DFT (r2SCAN) gives La4CoTe in No. 15 a formation energy of -0.54 eV per atom.
DFT (r2SCAN) predicts that V4Ru5Ge in P4/mmm has a permittivity at 633 nm (ε1) of 12 and a permittivity at 633 nm (ε2) of 34.
DFT (r2SCAN) predicts that LaPd2Cu in No. 62 has an absorption of a small sphere in water (400 to 700 nm) of 14 μm²/μm³ and an absorption of a small sphere in water (700 to 1350 nm) of 5.9 μm²/μm³.
r2SCAN+rVV10 gives TiTaBi in P4/nmm a mean interband ε2 from 800 to 2500 nm of 34.
r2SCAN + spin-orbit coupling gives Cr2RhIr in No. 65 an orbital moments (spins along c, Cr) of 0.023 μB and an orbital moments (spins along a, Cr) of 0.022 μB.
DFT (r2SCAN) predicts that Nb2V4Sn3C3 in No. 15 has a plasma frequency of 2.85 eV, a rms Fermi velocity of 3.01 ×10⁵ m/s, a resistivity times mean free path of 20.9 ×10⁻¹⁶ Ω m², a lowest plasma frequency of 1.75 eV, a highest plasma frequency of 3.33 eV and a resistivity times mean free path along best axis of 15.6 ×10⁻¹⁶ Ω m².
r2SCAN+rVV10 predicts that BaCdSn2F8 in P2/m has a hole density of states mass of 4.7 m_e, an effective density of valence states at 300 K of 2.5e+20 per cm³ and a distance to the next valence band of 1.10 eV.
r2SCAN shifted to the HSE06 gap predicts that Li4(OH)3I in No. 11 has an onset of direct absorption at 1 per μm of 5.62 eV, a calculated onset above band gap of 0.02 eV, an onset of direct absorption at 10 per μm of 6.14 eV, a direct absorption at 589 nm of 0.00 per μm and an efficiency of an ideal solar cell 0.5 μm thick by direct absorption of 0.0 %.